First-principles data

r2SCAN gives substitutional La on the C site (LaC) in 4H-SiC in P6₃mc (4H, C(h) site, q = +3, La off-site after relaxation) a La–Si distance for the 2 nearest Si atoms among the neighbors of La and of its initial site of 2.48 Å, a La–Si bond-stretching force constant k (2 closest Si among the neighbours of La and of its original site) of 13.8 eV/Å², a La–C distance for the 2 nearest C atoms among the neighbors of La and of its initial site of 2.58 Å, a La–C bond-stretching force constant k (2 closest C among the neighbours of La and of its original site) of 4.1 eV/Å², a d(La–C) for the 3rd–4th closest C atoms among the neighbours of La and of its original site of 2.61 Å and a La–C stretching force constant for the 3rd to 4th nearest C among the neighbors of La and of its initial site of 3.7 eV/Å².